Calculated properties

| compound | space group | functional | calculated smallest direct gap [eV] |
|---|---|---|---|
| CuFe2IO6 | R3 | r2SCAN+rVV10 | 0.554 |
| Cd2Pb2S3Se | Pmm2 | DFT-r2SCAN | 1.325 |